{"compound": "amorphous SiO2 with 4.1 OH per nm²", "system": "etch step (*O)SiF3 + HF(g) + HF(g) → *OH + HF(g) + SiF4(g) (HF breaking the last Si-O back bond, with a second HF as the proton's relay; once the site has reacted with 1 HF), at a site where one Si atom starts bonded to F at 1.56, F at 1.57, F at 1.57, O at 1.59 Å, 1.45 nm² cell", "method": "transition-state theory on rev-vdW-DF2//r2SCAN+rVV10", "remark": "r2SCAN+rVV10 missed its lab check on barriers; one patch of a glass that a learned potential made; one site of one small amorphous model; the surface is metastable, as it has a lower form", "log10 of the unimolecular rate constant in s⁻¹ at 25 °C, adsorbed state to transition state": -9.4, "log10 of the unimolecular rate constant in s⁻¹ at 250 °C, adsorbed state to transition state": -0.3, "log10 of the unimolecular rate constant in s⁻¹ at 600 °C, adsorbed state to transition state": 4.5}
{"compound": "5-atom platinum cluster on an unsupported MoS2 monolayer with one out of 16 upper-layer S atoms missing", "system": "lowest-energy geometry found, no chemical reaction with the support", "method": "rev-vdW-DF2", "remark": "the same calculation in r2SCAN+rVV10 missed its lab check; each separated part has a vacancy of its own", "island binding energy per atom with respect to well-separated adatoms (> 0 if bound) [eV]": -1.14, "energy to remove one atom from the cluster as an isolated adatom [eV]": -1.16, "splitting energy into 3-atom + 2-atom adsorbed clusters [eV]": 0.14}
{"compound": "hydroxylated anatase TiO2(001), with 4.7 terminal OH per nm²", "system": "adsorbed product of the step OH* + CF3COOH → O2CCF3* + H2O, coverage 0.78 per nm²", "method": "r2SCAN on r2SCAN+rVV10 geometries", "remark": "the real surface's full reconstruction is left out; the product may have lower forms", "adsorbate-induced vacuum level shift relative to the adsorbate-free surface [eV]": 0.36}
{"compound": "InGaZnO4 (amorphous, low density, 4.75 g/cm³)", "system": "Ga atom (bonded to 4 O; 3.35 Å from the defect) at interstitial H (charge +1; as a hydroxyl; nearest metals Ga at 2.4 Å, Zn at 2.5 Å, Zn at 2.7 Å, Zn at 2.7 Å and Zn at 3.2 Å)", "method": "LAK on r2SCAN geometries", "remark": "such values missed their lab check; a learned potential made the glass", "⁷¹Ga quadrupole coupling constant (C_Q) [MHz]": 27.7}
{"compound": "N2H4 adsorbed on Ir(111) already carrying 13.6 F adatoms per square nanometre", "system": "supercell area of 1.03 nm²", "method": "r2SCAN+rVV10//rev-vdW-DF2", "remark": "the same calculation in rev-vdW-DF2 missed its lab check on clean surfaces", "adsorption energy (negative values indicate binding) [eV]": -5.06, "ΔΔE_ads vs. clean surface (positive = weaker binding) [eV]": -3.06}
{"compound": "γ-InSe", "space_group": "No. 160", "system": "B interstitial defect", "method": "HSE06", "remark": "this charge state isn't settled", "nearest-neighbor B-Se distance (charge state +3) [Å]": 1.98, "nearest-neighbor B-Se distance (charge state +1) [Å]": 1.96, "nearest-neighbor B-Se distance (charge state 0) [Å]": 1.82, "nearest-neighbor B-Se distance (charge state -1) [Å]": 1.87}
{"compound": "single gas-phase pair of neutral C and Kr atoms", "system": "lowest electronic state found, relative to the separated-atom limit", "method": "scalar-relativistic CCSD(T)", "remark": "not checked against measurements", "two-body interaction energy at 0.9 Å separation [eV]": 72.33, "two-body interaction energy at 1 Å separation [eV]": 45.16, "two-body interaction energy at 1.1 Å separation [eV]": 28.19, "two-body interaction energy at 1.2 Å separation [eV]": 17.70, "two-body interaction energy at 1.3 Å separation [eV]": 11.23, "two-body interaction energy at 1.4 Å separation [eV]": 7.225}
{"compound": "gaseous BiMe3", "system": "name: trimethylbismuth", "method": "PBE0-D3(BJ)//ωB97X-D3(BJ)", "adiabatic ionisation potential (AIP) [eV]": 7.89}
{"compound": "GaEt3 adsorbed on Si(111), with one CH3 on each top Si atom", "system": "molecular adsorbate, areal density 0.87 nm⁻²", "method": "r2SCAN+rVV10", "deformation energy of the surface [eV]": 0.00, "E_def(adsorbate) [eV]": 0.01, "interaction energy of the deformed adsorbate and surface [eV]": -0.59, "E_ads,nl (nonlocal dispersion part of the adsorption energy) [eV]": -0.39}
{"compound": "hexagonal ZnO", "space_group": "No. 186", "system": "Al_Zn at the (10-10) IDB* inversion domain boundary, charge state +1", "method": "r²SCAN", "Bader charge on Al at the site closest to the fault plane [e]": 2.56, "nearest-neighbor distance of Al on the site nearest the fault plane [Å]": 1.785, "net atomic charge of Al from Bader analysis, far from the fault [e]": 2.56, "d_NN(Al) far from the fault [Å]": 1.791}
{"compound": "B3 AlAs", "system": "Sn replacing Al, defects of charge +1 at 1 × 10²⁰ cm⁻³, no scattering by free electrons or holes", "method": "PBEsol (partly with r2SCAN force constants) + T-matrix and Boltzmann transport", "remark": "the same calculation in r2SCAN missed its lab check on dopants that give free carriers; the defect's scattering is probably a little low", "average phonon-defect scattering rate at 0.5 THz due to force-constant changes only [ns⁻¹]": 0.0012, "average phonon-defect scattering rate at 1 THz due to force-constant changes only [ns⁻¹]": 0.038, "average phonon-defect scattering rate at 1.5 THz due to force-constant changes only [ns⁻¹]": 0.29, "average phonon-defect scattering rate at 2 THz due to force-constant changes only [ns⁻¹]": 2.2, "average phonon-defect scattering rate at 3 THz due to force-constant changes only [ns⁻¹]": 16, "average phonon-defect scattering rate at 4 THz due to force-constant changes only [ns⁻¹]": 7.2}
{"compound": "CuAl2", "space_group": "I4/mcm", "system": "Cl trapped at a vacancy of Al", "method": "PBEsol on rescaled r2SCAN geometries", "remark": "not checked against measurements", "log₁₀ c_v for 50% Cl trapping at 100 °C (c_v in vacancies per host atom)": -22.6, "log₁₀ c_v for 50% Cl trapping at 400 °C (c_v in vacancies per host atom)": -13.0, "log₁₀ c_v for 50% Cl trapping at 800 °C (c_v in vacancies per host atom)": -8.5}